Computed values

compound	space group	system	theory	remark	result
CoSi2(111) (bare, Si-Co-Si termination)	-	surface Co atom (bonded to 7 Si, and to C of the adsorbate; 0.3 Å below the adsorbate-free surface's top heavy atom) beside intact adsorbed W(CO)6, surface coverage 0.91 nm⁻²	r2SCAN on r2SCAN+rVV10 geometries	partly dissociated, with a bond stretched by over 18%; at best metastable, as a reacted form is lower	ground-state QTAIM charge of Co -0.69 e; Bader charge on core-ionised Co, counting the hole's positive charge -0.50 e
amorphous Al2O3 with 7.2 OH per 100 Å² of surface	-	reaction [C6H6N]* + HfCl4 → Cl* + [C6H6N]HfCl3 at a full inhibitor layer of aniline (bound by aniline + OH* → C6H6N* + H2O; 4.5 per nm²), surface cell area 1.11 nm²	HSE06-D3(BJ)//r2SCAN+rVV10	not checked against measurements; one patch of a glass that a learned potential made; the slab has a lower form	overall reaction energy, separated reactants to separated products 0.54 eV
4H-SiC	-	S_{C}, 4H polytype, C(h) site, q = +2, no phonon-carrier scattering, defect concentration 1×10²⁰ cm⁻³, T = 300 K, RTA	HSE06 (partly with r2SCAN force constants) + T-matrix and Boltzmann transport	the same calculation in r2SCAN missed its lab check on dopants that give free carriers; the defect's scattering is probably a little low	cut-off frequency below which phonon modes account for 50% of the lattice heat conduction 3.8 THz; cutoff phonon mean free path for 50% accumulation of κ_lat 1100 nm
quartz (SiO2)	No. 154	O_{i}, charge 0, atom: Si with 4 O at 1.61 to 1.62 Å, 4.3 Å from the defect	PBEsol ΔSCF on r2SCAN geometries	such values missed their lab check; the frozen core may make Si's shifts 10 to 20% too large	Si 2p core-electron binding energy shift (ΔCEBE) relative to the pristine lattice 0.09 eV
a-InGaZnO (In:Ga:Zn = 4:2:3)	-	O atom (bonded to 3 In; 3.62 Å from the defect) at interstitial H (charge -1; as H on metal; nearest metals In at 1.7 Å, In at 2.4 Å, In at 3.1 Å, Zn at 3.3 Å and Zn at 3.6 Å)	DFT (r2SCAN)	such values missed their lab check; a learned potential made the glass; usually not the lowest form at this charge	¹⁷O C_Q 6.21 MHz; electric field gradient asymmetry parameter 0.48
L12 NbZn3	-	crystal structure from r2SCAN	LAK + Boltzmann transport with a constant mean free path	not checked against measurements	transverse Lorentz-force magnetoresistance Δρ/ρ (mean over three axes, B × MFP = 100 T nm) 0.68 %; transverse Lorentz-force magnetoresistance Δρ/ρ (mean over three axes, B × MFP = 1000 T nm) 23 %; orbital magnetoresistance with field parallel to current (average of three axes, B times mean free path = 100 T nm) 0.23 %; orbital magnetoresistance with field parallel to current (average of three axes, B times mean free path = 1000 T nm) 5.4 %
bimolecular gas-phase abstraction step SiH3 + WF6 → SiH3F + WF5	-	-	transition-state theory with Eckart tunneling on ωB97M-V//ωB97X-D3(BJ)	not checked against measurements; strong spin-orbit coupling is left out	log₁₀[k_∞(100 °C)/(cm³ molec⁻¹ s⁻¹)] -16.8; log₁₀[k_∞(200 °C)/(cm³ molec⁻¹ s⁻¹)] -15.9; log₁₀[k_∞(300 °C)/(cm³ molec⁻¹ s⁻¹)] -15.3; log₁₀[k_∞(400 °C)/(cm³ molec⁻¹ s⁻¹)] -14.8
gadolinium-doped wurtzite AlN (33.3% of cation sites)	-	(0001)-oriented film at -1% biaxial strain, single Al32Gd16N48 special quasirandom structure, monodomain	DFT (r2SCAN)	not checked against measurements	stress-form piezoelectric constant (e33) 1.52 C m⁻²; stress-form piezoelectric constant (e31) -0.79 C m⁻²; stress-form piezoelectric constant (e15) -0.53 C m⁻²; effective piezoelectric stress coefficient e31,f of a clamped film -1.53 C m⁻²
Ru(0001)-(2×2) with 0.25 ML of O in hcp sites	-	C atom (bonded to 2 H and C, and to Ru of the surface; one of 2 alike) of intact adsorbed C2H4, surface coverage 0.99 nm⁻²	r2SCAN+rVV10	-	shortest C–H bond length 1.08 angstrom; longest C–H bond length 1.09 angstrom; C–C bond length 1.40 angstrom; bond length between adsorbate C and surface Ru 2.27 angstrom; vertical offset Δz from the highest non-H atom of the pre-adsorption surface 1.1 angstrom
wurtzite ZnO	P63mc	interstitial O, charge +1, spin 1/2, about C1 symmetry, nucleus: Zn with 4 O at 1.92 to 2.10 Å, 2.1 Å from the atom with the most spin	hybrid DFT (HSE06)	the isotropic part lacks core polarization	isotropic hyperfine coupling constant of ⁶⁷Zn -10.6 MHz; axial hyperfine parameter b(⁶⁷Zn) (where A∥ = a + 2b) 2.69 MHz
clean (110) facet of W	-	reaction [C5H7O2]* + Mo(cht)(CO)3 → [C5H7O2]Mo(cht)(CO)2* + CO (Mo(cht)(CO)3 = tricarbonyl(cycloheptatriene)molybdenum) at a full inhibitor layer of acetylacetone (enol) (bound by Hacac → C5H7O2* + ½ H2; 2.7 per nm²), surface cell area 1.48 nm², p = 10 Pa	transition-state theory on rev-vdW-DF2//r2SCAN+rVV10	not checked against measurements; a spectator ligand has slipped on or left its metal; from a constrained structure, not a true saddle; with estimated vibrations	log10[k(250 °C)/s⁻¹] for the adsorbed precursor state reacting -13.4
wet chemical oxidation of the Si-Si bond of SiHF2-SiH3 (Si cluster model) with aqueous H2O2	-	reactants plus 3 explicit H2O, etchant conc. 1 M, multistep oxidative route	DLPNO-CCSD(T)/CBS//B3LYP-D4 plus ωB97M-V/SMD solvation	this method missed its lab check	Δ‡G at 25 °C (greatest increase from the reactants or any preceding local minimum) 64.9 kJ/mol; log10 of the pseudo-first-order Eyring rate constant per bond in s⁻¹ at 25 °C and 1 mol/L etchant 1.4
bare Ru(0001) versus amorphous Si3N4 with 4.3 NH2 and 4.3 NH per nm²	-	initial uptake of bis(ethylcyclopentadienyl)ruthenium after the inhibitor benzotriazole (100 Pa; a layer with a one-molecule gap in each cell wherever it stays), precursor partial pressure 10 Pa	transition-state theory on rev-vdW-DF2//r2SCAN+rVV10 (no better than guessing on published processes)	this method missed its lab check on sticking probabilities; first steps on ideal surfaces, not a film's selectivity; one patch of a glass that a learned potential made; the slab has a lower form; this approach missed its lab check on selectivity; uptake on Ru(0001) may be too high	base-10 logarithm of the uptake rate on Ru(0001) relative to Si3N4 at 150 °C 28.8; base-10 logarithm of the uptake rate on Ru(0001) relative to Si3N4 at 250 °C 24.3; base-10 logarithm of the uptake rate on Ru(0001) relative to Si3N4 at 350 °C 21.2
lanthanum-doped wurtzite GaN (33.3% of cation sites)	-	(0001) layer biaxially strained by +2%, one Ga32La16N48 quasirandom cell, no configurational averaging	HSE06 on r2SCAN+rVV10 geometries	this method missed its lab check	computed energy gap (counting any defect levels) 2.25 eV
a 5-atom Ta cluster on monolayer WS2	-	unreacted with the surface	r2SCAN+rVV10	this method missed its lab check; the flat form isn't level	energy of the heaped or upright form less the flat-lying form -1.96 eV
2H-WSe2	-	Cl_{Se}-O_{Se} pair, 2H polytype, at the measured lattice, charge +1, atom: W with 1 O at 2.06 Å, 1 Cl at 2.49 Å and 4 Se at 2.52 Å, 2.1 Å from the defect	r2SCAN ΔSCF	such values missed their lab check, which had only other elements	W 4f core-electron binding energy shift (ΔCEBE) relative to the pristine lattice 0.94 eV; initial-state contribution to the W 4f core-level shift relative to the perfect crystal 0.96 eV; screening contribution to the W 4f binding-energy shift with respect to the pristine crystal -0.02 eV